DFT results

compound & symmetry & system & functional & frequency of the lowest Γ-point optical mode (negative values denote imaginary frequencies) [cm-1] \\
\hline
BiIn$_{6}$Ni$_{2}$Pd & Pm & - & SevenNet-0 (machine-learned potential) & 20.15 \\
MoNb$_{2}$W & P4/mmm & - & PET-OMat-S (machine-learned potential) & 121.8 \\
Sr2MgIn3 & Cm & - & MACE-MPA-0 (machine-learned potential) & 56.42 \\
Hg$_{2}$S$_{7}$Zn$_{5}$ & R3m & - & GGA-PBEsol & 19.56 \\
F$_{2}$GaO$_{8}$P$_{2}$Sr$_{2}$ & P2$_{1}$/c & +0.75% (001) biaxial strain & GGA-PBEsol & 58.93 \\
C$_{2}$H$_{7}$N$_{3}$O$_{2}$ & P-1 & external pressure of 3 GPa & HSE06+D3(BJ) & 84.63 \\
NSc$_{2}$TiZn & P4/mmm & - & PET-OMat-S (machine-learned potential) & 126.6 \\
InNi$_{4}$SbSn$_{2}$ & I4/mmm & - & GGA-PBEsol & -127.5 \\
Pt3Co7 & Amm2 & - & EAM (force field) & 81.96 \\
Mo$_{7}$Ti & Cmmm & - & EAM (force field) & 53.24 \\
CdSe$_{3}$Zn$_{2}$ & P3m1 & - & GGA-PBEsol & 35.39 \\
Nb$_{2}$Os & P-3m1 & - & MACE-MPA-0 (machine-learned potential) & 147.3 \\